Formula; Symmetry; Method; Result
RbNaHfF₆; P3̄1c, trigonal; r2SCAN+SOC; "valence-band spin-splitting energy 0.00 meV; coefficient α of the SOC-induced valence-band spin splitting 0.00 eV Å; conduction-electron spin splitting 0.00 meV; k-linear conduction-band spin-splitting coefficient 0.00 eV Å"
C₁₃H₁₃NO₃; P2₁, monoclinic; r2SCAN+SOC; "valence-band spin-splitting energy 0.00 meV; conduction-electron spin splitting 0.00 meV"
C11H11NO4S; P-1; r2SCAN+SOC; "valence-band spin-splitting energy 0.00 meV; coefficient α of the SOC-induced valence-band spin splitting 0.00 eV Å; conduction-electron spin splitting 0.00 meV; k-linear conduction-band spin-splitting coefficient 0.00 eV Å"
Rb2CuBr3; Pnma; r2SCAN+SOC; "valence-band spin-splitting energy 0.00 meV; coefficient α of the SOC-induced valence-band spin splitting 0.00 eV Å; conduction-electron spin splitting 0.00 meV; k-linear conduction-band spin-splitting coefficient 0.00 eV Å"
PON₃F₂; P1̄, triclinic; r2SCAN+SOC; "valence-band spin-splitting energy 0.00 meV; coefficient α of the SOC-induced valence-band spin splitting 0.00 eV Å; conduction-electron spin splitting 0.00 meV; k-linear conduction-band spin-splitting coefficient 0.00 eV Å"
K₂LiLuCl₆; Fm3̄m, cubic; r2SCAN+SOC; "valence-band spin-splitting energy 0.00 meV; coefficient α of the SOC-induced valence-band spin splitting 0.00 eV Å; conduction-electron spin splitting 0.00 meV; k-linear conduction-band spin-splitting coefficient 0.00 eV Å"
Cu4GeP8; I41/a; r2SCAN+SOC; "valence-band spin-splitting energy 0.00 meV; coefficient α of the SOC-induced valence-band spin splitting 0.00 eV Å; conduction-electron spin splitting 0.00 meV; k-linear conduction-band spin-splitting coefficient 0.00 eV Å"
KPd2(PO4)3; R-3; r2SCAN+SOC; "valence-band spin-splitting energy 0.00 meV; coefficient α of the SOC-induced valence-band spin splitting 0.00 eV Å; conduction-electron spin splitting 0.00 meV; k-linear conduction-band spin-splitting coefficient 0.00 eV Å"
RbKHgO₂; I4mm, tetragonal; r2SCAN+SOC; "valence-band spin-splitting energy 0.00 meV; conduction-electron spin splitting 15 meV"
Na₉LuSi₄S₁₂; C2, monoclinic; r2SCAN+SOC; "valence-band spin-splitting energy 0.00 meV; conduction-electron spin splitting 54 meV"
Pb₄MgTi₂WO₁₂; I4/mmm, tetragonal; r2SCAN+SOC; "valence-band spin-splitting energy 0.00 meV; coefficient α of the SOC-induced valence-band spin splitting 0.00 eV Å; conduction-electron spin splitting 0.00 meV; k-linear conduction-band spin-splitting coefficient 0.00 eV Å"
CsAuThSe3; Cmcm; r2SCAN+SOC; "valence-band spin-splitting energy 0.00 meV; coefficient α of the SOC-induced valence-band spin splitting 0.00 eV Å; conduction-electron spin splitting 0.00 meV; k-linear conduction-band spin-splitting coefficient 0.00 eV Å"
Ag₂B₂SeS₃; C2, monoclinic; r2SCAN+SOC; "valence-band spin-splitting energy 57 meV; coefficient α of the SOC-induced valence-band spin splitting 0.46 eV Å; conduction-electron spin splitting 0.00 meV; k-linear conduction-band spin-splitting coefficient 0.10 eV Å"
Na₃LiHf₂O₆; C2/m, monoclinic; r2SCAN+SOC; "valence-band spin-splitting energy 0.00 meV; coefficient α of the SOC-induced valence-band spin splitting 0.00 eV Å; conduction-electron spin splitting 0.00 meV; k-linear conduction-band spin-splitting coefficient 0.00 eV Å"
Cs2MgFe(CN)6; Fm-3m; r2SCAN+SOC; "valence-band spin-splitting energy 0.00 meV; coefficient α of the SOC-induced valence-band spin splitting 0.00 eV Å; conduction-electron spin splitting 0.00 meV; k-linear conduction-band spin-splitting coefficient 0.00 eV Å"
RbAgCaCl₄; P2₁/m, monoclinic; r2SCAN+SOC; "valence-band spin-splitting energy 0.00 meV; coefficient α of the SOC-induced valence-band spin splitting 0.00 eV Å; conduction-electron spin splitting 0.00 meV; k-linear conduction-band spin-splitting coefficient 0.00 eV Å"
SrAu₂S₂; I4₁/amd, tetragonal; r2SCAN+SOC; "valence-band spin-splitting energy 0.00 meV; coefficient α of the SOC-induced valence-band spin splitting 0.00 eV Å; conduction-electron spin splitting 0.00 meV; k-linear conduction-band spin-splitting coefficient 0.00 eV Å"
C₁₇H₈F₃N₅; P1̄, triclinic; r2SCAN+SOC; "valence-band spin-splitting energy 0.00 meV; coefficient α of the SOC-induced valence-band spin splitting 0.00 eV Å; conduction-electron spin splitting 0.00 meV; k-linear conduction-band spin-splitting coefficient 0.00 eV Å"
Rb₂N₂Se; C2/c, monoclinic; r2SCAN+SOC; "valence-band spin-splitting energy 0.00 meV; coefficient α of the SOC-induced valence-band spin splitting 0.00 eV Å; conduction-electron spin splitting 0.00 meV; k-linear conduction-band spin-splitting coefficient 0.00 eV Å"
Ra₂SbI; R3̄m, rhombohedral; r2SCAN+SOC; "valence-band spin-splitting energy 0.00 meV; coefficient α of the SOC-induced valence-band spin splitting 0.00 eV Å; conduction-electron spin splitting 0.00 meV; k-linear conduction-band spin-splitting coefficient 0.00 eV Å"
LaBiO₃; Pnma, orthorhombic; r2SCAN+SOC; "valence-band spin-splitting energy 0.00 meV; coefficient α of the SOC-induced valence-band spin splitting 0.00 eV Å; conduction-electron spin splitting 0.00 meV; k-linear conduction-band spin-splitting coefficient 0.00 eV Å"
In₂Se₃ (indium sesquiselenide); C2/m, monoclinic; r2SCAN+SOC; "valence-band spin-splitting energy 0.00 meV; coefficient α of the SOC-induced valence-band spin splitting 0.00 eV Å; conduction-electron spin splitting 0.00 meV; k-linear conduction-band spin-splitting coefficient 0.00 eV Å"
NaIn₂I₃; Immm, orthorhombic; r2SCAN+SOC; "valence-band spin-splitting energy 0.00 meV; coefficient α of the SOC-induced valence-band spin splitting 0.00 eV Å; conduction-electron spin splitting 0.00 meV; k-linear conduction-band spin-splitting coefficient 0.00 eV Å"
Cs2Ba(SeO3)2; R-3m; r2SCAN+SOC; "valence-band spin-splitting energy 0.00 meV; coefficient α of the SOC-induced valence-band spin splitting 0.00 eV Å; conduction-electron spin splitting 0.00 meV; k-linear conduction-band spin-splitting coefficient 0.00 eV Å"
Ca5Ti2N6; P-1; r2SCAN+SOC; "valence-band spin-splitting energy 0.00 meV; coefficient α of the SOC-induced valence-band spin splitting 0.00 eV Å; conduction-electron spin splitting 0.00 meV; k-linear conduction-band spin-splitting coefficient 0.00 eV Å"
TiTeSe₄; Imma, orthorhombic; r2SCAN+SOC; "valence-band spin-splitting energy 0.00 meV; coefficient α of the SOC-induced valence-band spin splitting 0.00 eV Å; conduction-electron spin splitting 0.00 meV; k-linear conduction-band spin-splitting coefficient 0.00 eV Å"
LaS₂Br₂; C2/m, monoclinic; r2SCAN+SOC; "valence-band spin-splitting energy 0.00 meV; coefficient α of the SOC-induced valence-band spin splitting 0.00 eV Å; conduction-electron spin splitting 0.00 meV; k-linear conduction-band spin-splitting coefficient 0.00 eV Å"
Cs₂Ti₂O₅ (cesium dititanate); C2/m, monoclinic; r2SCAN+SOC; "valence-band spin-splitting energy 0.00 meV; coefficient α of the SOC-induced valence-band spin splitting 0.00 eV Å; conduction-electron spin splitting 0.00 meV; k-linear conduction-band spin-splitting coefficient 0.00 eV Å"
Rb₂AgInBr₆; P2₁/c, monoclinic; r2SCAN+SOC; "valence-band spin-splitting energy 0.00 meV; coefficient α of the SOC-induced valence-band spin splitting 0.00 eV Å; conduction-electron spin splitting 0.00 meV; k-linear conduction-band spin-splitting coefficient 0.00 eV Å"
NaNb₂O₄(PO₄); P2₁2₁2₁, orthorhombic; r2SCAN+SOC; "valence-band spin-splitting energy 0.00 meV; conduction-electron spin splitting 0.00 meV"
SnO₂ (tin(IV) oxide); Pbcn, orthorhombic; r2SCAN+SOC; "valence-band spin-splitting energy 0.00 meV; coefficient α of the SOC-induced valence-band spin splitting 0.00 eV Å; conduction-electron spin splitting 0.00 meV; k-linear conduction-band spin-splitting coefficient 0.00 eV Å"
Na4Ge2Se5; P-1; r2SCAN+SOC; "valence-band spin-splitting energy 0.00 meV; coefficient α of the SOC-induced valence-band spin splitting 0.00 eV Å; conduction-electron spin splitting 0.00 meV; k-linear conduction-band spin-splitting coefficient 0.00 eV Å"